DFT results

| compound | space group | system | functional | remark | result |
|---|---|---|---|---|---|
| SrPdS2 | I41/amd | - | HSE06 | - | computed VBM–CBM gap 1.86 eV |
| thallium cadmium titanium telluride (Tl₂CdTiTe₄) | I-42m, tetragonal | (110) surface | r²SCAN+rVV10 | may be polar | surface energy γ 0.57 J/m² |
| HfAu | P4/nmm | (110) surface | PBEsol | - | surface energy γ 1.69 J/m² |
| intermetallic MgRu₂Al₂ | I4/mmm, tetragonal | - | PBEsol | - | K0 141 GPa |
| lithium copper iodide (Li₂CuI₃) | Cmc2₁, orthorhombic | substitutional Te on the I site (TeI) | r²SCAN, against HSE06's band edges | - | acceptor ionisation energy (EA − EV) 1.61 eV; distance of the deepest charge transition level from the closer band edge 1.61 eV; acceptor PL peak energy 2.23 eV; classical barrier for nonradiative carrier capture 4.44 eV |
| Pt₉As₆Te₂ | Fm-3m, cubic | - | r²SCAN+rVV10 | - | total magnetic moment per atom 0.00 μB per atom |
| BaY2Te4 | Pnma | - | HSEsol | - | computed Eg^dir 1.28 eV; computed band gap with SOC 1.04 eV; mass density 5.68 g/cm3; signed distance to the hull of all other phases (positive above) -40 meV atom⁻¹ |
| mercury cadmium oxide (HgCd₂O₃) | R-3m, rhombohedral | neutral O monovacancy (VO), O-rich | r²SCAN | - | ΔEf 1.51 eV |
| molybdenum chromium aluminum silicide (MoCrAl₃Si) | Pc, monoclinic | - | PBEsol | - | E_form -0.23 eV per atom |
| Mn(H2PO4)2 | C2/c | (101) surface | r²SCAN+U+rVV10 | - | surface energy γ 0.25 J/m² |
| AlSi₂P | R3m, rhombohedral | - | r²SCAN+rVV10 | - | mass density 2.32 g/cm3; signed distance to the hull of all other phases (positive above) 81 meV atom⁻¹; cohesive energy of the solid 4.51 eV per atom |
| α-LiSiON | - | - | r²SCAN | - | volume 9.8 Å³ per atom |
| Ba16PtW7O40 | Cm | - | HSE06 | - | computed VBM–CBM gap 1.40 eV |
| cesium rubidium platinum telluride (Cs₅RbPtTe₂) | Pm, monoclinic | (100) surface | r²SCAN+rVV10 | - | surface energy γ 0.28 J/m² |
| aluminum titanium oxide (Al₂TiO₅) | Amm2, orthorhombic | - | r²SCAN | - | volume 10.2 Å³ per atom |
| lanthanum bismuth oxide (La₇BiO₁₂) | R-3, rhombohedral | - | r²SCAN+rVV10 | - | volume 18.1 Å³ per atom |
| Pm₃₀CdN₃₀S | R-3, rhombohedral | - | r²SCAN | - | volume 16.7 Å³ per atom |
| NaCu4Cd2ZnGa4 | P4/mbm | (301) surface | r²SCAN | - | surface energy γ 0.86 J/m² |
| Mg₁₂SbTe₁₀I | P-42m, tetragonal | - | r²SCAN+rVV10 | - | modulus of rigidity (G) 12 GPa; tensile modulus 34 GPa |
| MgPtAu₄Sc₂O₈(22-1) | C2/m, monoclinic | - | r²SCAN | - | workfunction 5.16 eV |
| lanthanum iridium oxide (La₂Ir₂O₇) | Imma, orthorhombic | - | r²SCAN | - | mass density 8.99 g/cm3; signed distance to the hull of all other phases (positive above) 41 meV atom⁻¹; cohesive energy of the solid 6.00 eV per atom; D(EF) 0.31 per eV per atom |
| HoAlTeO6 | P312 | (2-1-12) surface | r²SCAN+rVV10 | 4f levels left out | semilocal IP 8.16 eV; electron affinity χ from a semilocal functional 3.86 eV |
| niobium sulfide (Nb₃S₄) | P6₃/m, hexagonal | (21-30) surface | r²SCAN+rVV10 | - | surface energy γ 1.12 J/m² |
| Mg₂PN₃ | P4₂/mnm, tetragonal | - | r²SCAN | - | modulus of rigidity (G) 71 GPa; tensile modulus 183 GPa |